Within LC-ωPBE-D3(BJ)/SMD//B3LYP-D4 with no outer waters, the aqueous equilibrium [Ga(H2O)6]³⁺ + CH5N ⇌ [Ga(CH5N)(H2O)5]³⁺ + H2O (ligand, in any protonation state: methylamine) (remark: the same calculation in ωB97M-V/SMD missed its lab check; the method's mean absolute error on like measurements is 8.8 log units) is found to have a decadic logarithm of the complexation constant at 25 °C of 7.7. monolayer MoS2, after replacing 1.4 S per nm² by Cl (1.40 nm² cell) was studied in r2SCAN+rVV10, where its mean Bader charge of added Cl bonded to 3 Mo equals -0.55 e and its average Cl–Mo bond length of added Cl bonded to 3 Mo equals 2.568 Å. The B_Si–V_O pair in α-quartz SiO₂ (charge +1, C1 symmetry, local vibrational mode: the 2nd highest of 4) was studied in r2SCAN, where its mode kinetic energy fraction on the defect B equals 0.54, its KE(O)/KE(mode) for O at 1.37 Å from defect B (higher ratio of 2 such atoms) equals 0.18, its kinetic energy distribution (KED) fraction for the more weakly contributing of 2 O atoms located 1.37 Å from the defect B equals 0.12 and its angle between the c axis and the displacement of the defect B atom equals 52 deg. a free-standing (100) film of 8 cation layers cut from tetragonal (P42/nmc) HfO2 (indexed on a 3.6 × 3.6 × 5.2 Å cell, at +3% biaxial strain, bare) was studied in HSE06 on r2SCAN+rVV10 geometries (remark: not checked against measurements), where its bulk energy change from the unstrained monoclinic (P21/c) phase to the parent crystal at the slab's strain equals 198.2 meV per cation. Within r2SCAN on r2SCAN+rVV10 geometries, intact adsorbed AlMe2Cl on amorphous Al2O3 with 7.2 F per nm² (coverage 0.90 per nm²) (remark: one small patch, and a learned potential made the glass; the surface is metastable, as it has a lower form; a bond of the surface opens) is found to have a vacuum level (VL) shift due to the adsorbate, referenced to the adsorbate-free surface of -0.14 eV. Within PBEsol ΔSCF on r2SCAN+rVV10 geometries, a surface Zr atom (bonded to 6 O, and to F of the adsorbate; 1.3 Å below the adsorbate-free surface's top heavy atom; one of 2 alike) beside reacted SiF4 (split into F3Si (on O and Zr) and F (on Zr)) on clean m-ZrO₂(1̄11) (adsorbed at a surface density of 0.75 × 10¹⁴ per cm²) (remark: its lab check passed, but had no case like this; its calibration, in a metal, may not carry over; other products may be lower; less sure for a transition metal in a compound) is found to have a Zr 3d5/2 core-electron binding energy (CEBE) from the adsorbate-free substrate's vacuum level on a scale anchored to one measured line of 186.55 eV. Within r2SCAN+rVV10, the tetragonal (P42/nmc) phase of ZrO₂ doped with Be on 3.12% of cation sites, with 1.56% of the O sites vacant for charge compensation (on a (111) polar-phase template at -2% epitaxial strain, in its own energetically favored orientation, one Zr₃₁BeO₆₃ quasirandom configuration) (remark: not checked against measurements) is found to have a one third of the trace of the optical dielectric tensor of 5.00. Within HSE06, V_O defect in the interface region of a-HfO₂ on a-InGaZn₄O₇ (1.0 Å from interface 1 in a-HfO₂, coordinated by 2 Hf and 1 Zn) (remark: one site in one model; a charge may be bound only by the small cell; this method missed its lab check) is found to have an isotropic 67Zn hyperfine parameter at the most spin-polarized atom in charge state +1 of 518.5 MHz. Within RPBE, cubic NbN in Fm3̄m (under [111] uniaxial tensile stress) (remark: in r2SCAN the structure is unstable, or nearly so, even before it's strained) is found to have a true stress at 45% tensile strain of 88.1 GPa, a true stress at 47.5% tensile strain of 89.1 GPa, a true stress at 50% tensile strain of 89.5 GPa, a true stress at 52.5% tensile strain of 89.4 GPa, a true stress at 55% tensile strain of 88.7 GPa and a true stress at 57.5% tensile strain of 87.4 GPa. The C_Si–Zn_Si pair in diamond cubic Si in Fd3̄m (in the q = -2 charge state) was studied in r2SCAN (remark: such values missed their lab check; one k-point can split like atoms by about 0.3 eV; the frozen core may make Si's shifts 10 to 20% too large), where its ΔEB(Si 2p) relative to the perfect crystal (initial state, mean of 3 atoms 2.4 Å from the defect centre) equals -0.07 eV, its ΔEB(Si 2p) relative to the perfect crystal (initial state, mean of 3 atoms 3.1 Å from the defect centre) equals -1.19 eV, its ΔEB(Si 2p) relative to the perfect crystal (initial state, mean of 5 atoms 3.8 Å from the defect centre) equals -0.46 eV, its ΔEB(Si 2p) relative to the perfect crystal (initial state, mean of 5 atoms 4.1 Å from the defect centre) equals -0.68 eV and its ΔEB(Si 2p) relative to the perfect crystal (initial state, mean of 3 atoms 4.5 Å from the defect centre) equals -0.51 eV. N on O's site in amorphous In-Ga-Zn oxide (In:Ga:Zn = 10:1:1) (at an O site originally bonded to In at 2.15 Å, In at 2.15 Å, In at 2.21 Å, In at 2.21 Å) was studied in HISS (remark: a learned potential made the glass; not checked against measurements, and a related check on crystals missed; one site in one model), where its O vacancy filling energy relative to ½N₂ (q = 0 empty, q = -1 filled, EF at the CBM, negative if exothermic) equals -0.51 eV and its O vacancy filling energy relative to ½N₂ (q = +2 empty, q = -1 filled, EF at the CBM, negative if exothermic) equals -1.51 eV. Within PBE0-D3(BJ)/SMD//B3LYP-D4, the Si–Si bond-breaking reaction in H2O solution between the OH⁻ anion and an edge SiH(OH)-Si unit of the H-saturated Si10 cage representing a silicon (100) facet (associative attack at 1 molar etchant, with 3 more water molecules included explicitly) (remark: this method missed its lab check; the change with temperature is unreliable) is found to have a per-bond log10 TST rate (rate in s⁻¹) for 1 M etchant at T = 80 °C of 2.9. CH3CNCH3 adsorbed on Al/Ni-terminated NiAl(110) was studied in r2SCAN+rVV10//rev-vdW-DF2 (remark: the same calculation in rev-vdW-DF2 missed its lab check), where its formation energy relative to CH₄(g), NH₃(g) and H₂(g) equals 2.88 eV. gaseous SiF3 (name: silicon trifluoride) was studied in ωB97M-V without VV10//ωB97X-D3(BJ), where its net dipole moment equals 1.22 D. Within r2SCAN+rVV10, SiMe3(OH) adsorbed on bare Mo(110) (adsorbed as the whole molecule, 0.89 per square nanometre) is found to have a deformation energy of the substrate of 0.08 eV, a deformation energy of the adsorbate of 0.09 eV, an adsorbate-surface interaction energy E_int at the adsorbed geometry of -1.33 eV and an E_ads,nl (nonlocal dispersion part of the adsorption energy) of -0.42 eV. Within rev-vdW-DF2, the decomposition of chemisorbed or physisorbed Al(CH₂CHCH₂)Cl to surface-bound Al(CH₂CHCH₂) and Cl on Al/Rh-terminated RhAl(110) (remark: this method missed its lab check) is found to have an activation energy from the adsorbed reactant of 0.56 eV. the Cu + W system (two neutral atoms in free space) (lowest potential curve found, separated-atom asymptote set to zero) was studied in scalar-relativistic Hartree-Fock (remark: not checked against measurements; lacks spin-orbit coupling, which matters here), where its interaction potential at an internuclear distance of 1.6 Å equals 11.87 eV, its interaction potential at an internuclear distance of 1.8 Å equals 5.567 eV, its interaction potential at an internuclear distance of 2 Å equals 2.476 eV and its interaction potential at an internuclear distance of 2.2 Å equals 0.982 eV. Within HISS, a Si dangling bond backed by two C and one N near the nitrided SiO<sub>2</sub>/4H-SiC(11-20) interface (0.6 Å into the 4H-SiC from interface 1, total charge 0, reaction: Si-H + HF → Si-F + H2) (remark: one path at one site in one model; an end point may not be fully relaxed; not checked against measurements) is found to have a relative energy of the initial configuration (zero: neutral passivated defect alone + gaseous HF) of 0.21 eV, a transition state (TS) energy with the non-interacting neutral passivated defect and HF gas molecule as the reference of 1.61 eV and an asymptotic reaction energy (separated reactants to separated products) of -1.28 eV. Within harmonic transition-state theory on optB88-vdW//rev-vdW-DF2, the step in which adsorbed WCl₅ and adsorbed Si react to give adsorbed WCl₄ and adsorbed SiCl on W(110) (remark: the same calculation in rev-vdW-DF2 missed its lab check on barriers; only an estimate, as no saddle converged) is found to have a log₁₀(k_−1/s⁻¹), reverse step, per site with θ = 1 for each reacting adsorbate, T = 300 °C of 4.3. A C atom (in C4F6; bonded to 2 C and F; one of 2 alike) of reacted hexafluorobutadiene (inserted into a surface Ge-Si bond) on Si0.5Ge0.5(100)-(2×1), with one H on each dimer atom (coverage 0.82 per nm²) was studied in r2SCAN ΔSCF on r2SCAN+rVV10 geometries (remark: not checked against measurements; one random arrangement of the alloy; other products may be lower), where its initial-state part of the C 1s shift (relative to C bonded to 2 C and F in gaseous C4F6) equals -0.26 eV. a shorted capacitor of polar (Pca21) HfO2 (001) between W(110) electrodes (6 cation planes thick, bcc W strained to fit the film, abrupt single-domain model, polarization counted from cubic fluorite) was studied in TASK on r2SCAN+rVV10 geometries (remark: the same calculation in HSE06 missed its lab check; the film is so thin that its interfaces distort its middle), where its Schottky barrier for electrons ΦBn (P away from the contact) equals 2.38 eV, its electron SBH at the interface on the head side of the polarization vector equals 2.67 eV, its hole SBH at the interface on the tail side of the polarization vector equals 3.52 eV and its Φp (P pointing toward the interface) equals 3.23 eV. Within ωB97X-D3(BJ), gaseous AlMe2I⁻ (doublet, anion of: iododimethylaluminium) is found to have an E_ZPE of 1.938 eV. Within r2SCAN+rVV10, a top Sc atom (originally bonded to 5 F) carrying 2 HCOO (the surface has 2 F fewer) on five-coordinate site of ScF₃(100) (surface unit cell of 1.62 nm²) (remark: a state may be metastable) is found to have a Bader atomic charge of Sc of 2.26 e, a combined Bader charge of the ligands of -1.43 e, a distance the Sc atom is displaced outwards of 0.05 Å, a shortest bond length between the Sc atom and the surface of 1.99 Å and a residual coordination number of the Sc atom to the surface of 4. An O atom (in ClMoO2; bonded to Mo) of reacted MoO2Cl2 (split into ClMoO2 (on Ga and O) and Cl (on Zn)) on bare a-InGaZnO₄ surface (adsorbed at a surface density of 0.86 × 10¹⁴ per cm²) was studied in PBEsol ΔSCF on r2SCAN+rVV10 geometries (remark: its lab check passed, but had no case like this; one small patch, and a learned potential made the glass; other products may be lower; less sure, as electrons probably drifted into a level that the hole pulls down), where its O 1s core-electron binding energy (CEBE) from the adsorbate-free substrate's vacuum level on a scale anchored to one measured line equals 537.69 eV and its ΔBE(O 1s) vs. the substrate peak equals 1.60 eV. Within r2SCAN+rVV10, Ti(OiPr)4 adsorbed on Ru(0001), with a quarter layer of O in hcp hollows (2×2) (adsorbed as the whole molecule, 0.57 per square nanometre) (remark: not checked against measurements) is found to have an adsorption energy (negative if bound) of -2.71 eV. an isolated pair of neutral Nb and Ru atoms (lowest electronic state found) was studied in scalar-relativistic r2SCAN, where its HOMO energy at 0.3 Å equals -4.16 eV, its HOMO energy at 0.35 Å equals -2.97 eV, its HOMO energy at 0.4 Å equals -3.09 eV, its HOMO energy at 0.45 Å equals -3.18 eV, its HOMO energy at 0.5 Å equals -3.85 eV and its HOMO energy at 0.6 Å equals -3.66 eV. Within LAK, Cl on the O site of an amorphous HfO₂ film stacked between Pt(111) electrodes (d = 2.1 Å from the electrode's outermost plane, interface 1, 2 Hf + 1 Pt coordination, 9.9×10¹³ cm^-2) (remark: one site in one model; includes another atom's leaving its site; includes a wider rearrangement of the stack; run without spin; not checked against measurements) is found to have a defect formation energy at the electrode Fermi level, referenced to Cl₂ and O₂ molecules of 2.28 eV. Within r2SCAN, the point defect H_N in orthorhombic Ta₃N₅ in Cmcm (occupying 8f with 3 Ta neighbours at an average 2.01 Å) is found to have a hydrogen Bader net charge at a total defect charge of +2 of -0.59 e. Within HSE06 (partly with r2SCAN force constants) + T-matrix and Boltzmann transport, the point defect Asᵢ in zinc-blende BN (charge state -1, free-carrier scattering neglected) (remark: the same calculation in r2SCAN missed its lab check on dopants that give free carriers; the defect's scattering is probably a little low; from a small supercell, whose images affect the defect strongly) is found to have a critical defect concentration for a 10% drop in κL at 300 K of 1.6e+18 per cm³ and a critical defect concentration for a 50% drop in κL at 300 K of 2.9e+19 per cm³. An In atom (bonded to 5 O and 1 H; to 6 O without the defect; 2.23 Å from the defect) at an O vacancy holding one H (charge +1; as H on metal; the missing O was bonded to 3 In and 1 Ga; nearest metals In at 2.0 Å, In at 2.2 Å, In at 2.3 Å, Ga at 2.9 Å and In at 3.7 Å) in non-crystalline In-Ga oxide of metal composition In:Ga = 3:1 was studied in HSE06 on r2SCAN geometries (remark: such values missed their lab check, which had only other elements; a learned potential made the glass), where its ¹¹⁵In quadrupole coupling C_Q (eQV_zz/h) equals -131 MHz. An O atom (of a hydroxyl; neighbours Ga at 1.94 Å (which has 5 O), In at 2.33 Å (6 O), In at 2.62 Å (4 O); H at 1.012 Å; 1.01 Å from the defect) at interstitial H (charge -1; as a hydroxyl; nearest metals Ga at 2.4 Å, In at 2.5 Å, Ga at 2.6 Å, In at 2.6 Å and In at 2.7 Å) in non-crystalline In-Ga oxide of metal composition In:Ga = 2:1 was studied in LAK ΔSCF on r2SCAN geometries (remark: a learned potential made the glass; metals trap two of the electrons, and in HSE06 such forms are almost never as stable as charge +1; without the cell's charged background, about 0.2 eV higher per unit of positive charge), where its XPS chemical shift ΔEb of the O 1s level relative to its mean in the defect-free film equals 0.56 eV. A Si atom (bonded to 1 H at 1.47 Å and 3 Si at 2.27 to 2.31 Å; 1.0 Å into the Si from the Si/SiO2 interface at the channel's upper face) in a stack of HfO₂/nitrided SiO₂/Si(001) was studied in r2SCAN ΔSCF on HSE06 geometries (remark: atoms' shifts narrowly missed their lab check; one small model of the interface; the frozen core made Si's shifts 12% too large in test molecules), where its silicon 2p binding energy minus its average over the interior of the Si layer equals -0.28 eV.